Compound	Space group	System	Method	Remark	Specific surface energy [J/m2]	experiment
Ni2GeSi(100) surface	Pmn21, no. 31	8.4 Å thick film	DFT (PBEsol)	-	1.93	-
InAlPBi(11-20) surface	R3m, no. 160	8.6 Å thick film	DFT (PBEsol)	-	0.49	-
B2 YCu(110) surface	-	7.3 Å thick film	DFT (PBEsol)	-	1.24	-
NbMo(100) surface	Cmmm, no. 65	12.8 Å thick film	PET-OMat-S (machine-learned potential)	-	2.84	-
NaZnSb (sodium zinc antimonide)	P4/nmm, no. 129	(100) facet, 6.6 Å thick film	DFT (PBEsol)	-	0.45	-
rutile-type ZrO2	P42/mnm	(001) surface, 6.5 Å film	DFT (PBE)	doubtful: it includes the strain energy of another functional's geometry	1.39	ZrO2 (phase not stated): mean surface energy = 0.6 J/m²
MgCdTe2(11-20) surface	P3m1, no. 156	9.1 Å thick film	PET-OMat-S+D3(BJ) (machine-learned potential)	-	0.38	-
zinc-blende CdSe	F-43m	(110) surface, 4.4 Å film	DFT (PBE)	-	0.22	-
chalcopyrite AgInSe2	I-42d	(110) surface, 6.4 Å film	DFT (r2SCAN)	-	0.35	-
TiVO4(010) surface	Cmmm, no. 65	13.0 Å thick film	DFT (PBEsol)	-	0.40	-
InGaPAs(010) surface	Cm, no. 8	4.1 Å thick film	DFT (r2SCAN)	-	0.49	-
Fe2C	Pnnm	(001) surface, 4.2 Å film	DFT (PBEsol)	-	3.00	-
theta-Al2O3	C2/m	(001) surface, 22.0 Å film	DFT (PBE)	-	1.42	Al2O3 (phase not stated): mean surface energy = 0.905 J/m² (polycrystal)
orthorhombic platinum monosilicide(100) surface	-	8.5 Å thick film	DFT (PBE)	-	1.46	-
alpha-quartz SiO2	P3121	(0001) surface, 9.1 Å film	DFT (LDA)	doubtful: it includes the strain energy of another functional's geometry	2.51	SiO2 (quartz, P3121): mean surface energy = 0.78 J/m² (powder)
β-Ge3N4	P63/m	(0001) surface, 6.2 Å film	DFT (PBEsol)	-	2.09	-
HgCdSTe(11-20) surface	R3m, no. 160	8.9 Å thick film	DFT (PBE)	-	0.12	-
InGaAlAs3(11-20) surface	P3m1, no. 156	8.2 Å thick film	revPBE	-	0.47	-
GeSi2N4(010) surface	P21/m, no. 11	7.4 Å thick film	PBE+D3	doubtful: it includes the strain energy of another functional's geometry	2.62	-
ZrTa2Ga9(100) surface	C2/m, no. 12	20.7 Å thick film	SevenNet-0 (machine-learned potential)	-	0.87	-
w-boron nitride(10-10) surface	-	8.8 Å thick film	DFT (PBE)	doubtful: it includes the strain energy of another functional's geometry	1.96	-
TaSiC2(11-20) surface	R3m, no. 160	4.8 Å thick film	DFT (PBEsol)	-	2.13	-
SnS (tin(II) sulfide)	Pnma, no. 62	(010) facet, 4.0 Å thick film	DFT (PBEsol)	-	0.34	-
IrCoSi2(100) surface	P21, no. 4	9.2 Å thick film	RPBE	doubtful: it includes the strain energy of another functional's geometry	1.94	-
AgIn	C2/m	(100) surface, 14.3 Å film	optB88-vdW	doubtful: it includes the strain energy of another functional's geometry	0.51	-
TaNb2N3(11-20) surface	P-6m2, no. 187	7.3 Å thick film	DFT (r2SCAN)	-	3.26	-
BaHfO2	R3m	(11-20) surface, 5.5 Å film	DFT (PBE)	doubtful: it includes the strain energy of another functional's geometry	0.03	-
bcc elemental iron(001) surface	Im-3m, no. 229	8.5 Å thick film	EAM (force field)	-	1.79	Fe (Im-3m): mean surface energy = 2 J/m²
WMoC(11-20) surface	P3m1, no. 156	4.5 Å thick film	PET-OMAD-S (machine-learned potential)	-	3.42	-
Ga4AlSb5(100) surface	Imm2, no. 44	8.8 Å thick film	DFT (r2SCAN)	-	0.59	-
HfZrSi2	P21/c	(001) surface, 12.2 Å film	DFT (PBE)	doubtful: it includes the strain energy of another functional's geometry	2.18	-
NiAl6(11-20) surface	R-3m, no. 166	5.6 Å thick film	DFT (r2SCAN)	doubtful: it includes the strain energy of another functional's geometry	1.22	-